DFT results

| compound | space group | case | theory | remark | result |
|---|---|---|---|---|---|
| AuRhGeS4 | Imma | under biaxial strain of -2.25% in the (100) plane | PBEsol | - | volume 17.9 Å³ per atom |
| PrMgPO | R-3m | - | PBEsol | - | density 4.817 g/cm³; mean distance to the nearest neighbour 2.384 Å; lattice constant a 4.050 Å; lattice constant c 30.90 Å; mean distance from the Pr site to its 4 nearest neighbours 2.376 Å |
| In3S4 | Fd-3m | +1% uniaxial strain along [001] | r2SCAN | - | density of states within about 0.4 eV of the Fermi level 0.330 states/eV per atom; energy relative to the unstrained cell 0.225 meV/atom; uniaxial stress, positive in tension 0.302 GPa |
| molybdenum (Mo) | Im-3m | uniaxially strained by +1.2% along [001] | WC | - | density of states within about 0.2 eV of the Fermi level 0.631 states/eV per atom; mean Fermi velocity 7.798 10⁵ m/s |
| Co2AlInO8 | P-1 | in the Ir2AlInO8 lattice | PBEsol | - | net magnetic moment 0.33 μB per atom |
| Pt6Zn3Al2Ga | Cmmm | - | vdW-DF | doubtful: it includes the strain energy of another functional's geometry | formation energy -0.67 eV per atom |
| PtO2F | C222_1 | - | SCAN+rVV10 | - | calculated band gap 0.00 eV |
| CsKBi3 | Fmmm | - | HSE06 | doubtful: it includes the strain energy of another functional's geometry | formation energy -0.32 eV per atom |
| Pt2Ni3Pb4 | P3m1 | - | r2SCAN | - | elastic constant C33 208.6 GPa; elastic constant C44 39.79 GPa; Poisson's ratio (Hill average) 0.343; longitudinal speed of sound in a polycrystal 3.497 km/s; transverse speed of sound in a polycrystal 1.709 km/s; elastic Debye temperature 214.1 K |
| fluorite-type americium(IV) oxide | - | - | r²SCAN-L | - | net magnetic moment 1.67 μB per atom |
| zinc-blende beryllium selenide | - | under biaxial strain of -2% in the (111) plane | TASK | - | hole mass (harmonic mean over directions) 0.376 m_e |
| C26H20N2O4Se4 | C2/c | - | r²SCAN+D3(BJ) | without LO-TO splitting | highest zone-center phonon frequency 3205 cm⁻¹ |